Calculated properties

Q: What does a mean-field microkinetic model on rev-vdW-DF2 (worse than guessing on published processes) give for thermal atomic layer deposition of W on W(110) from WF6 and SiH4, with WF6 dosed first (doses: 10 Pa for 2 s then 100 Pa for 10 s, with 5 s purges) (remark: this model missed its lab check; some by-products' volatility is assumed; self-limited growth, with solid WSi2 favoured)?
A: The net W growth per cycle (100 °C) is 2.8 atoms/nm².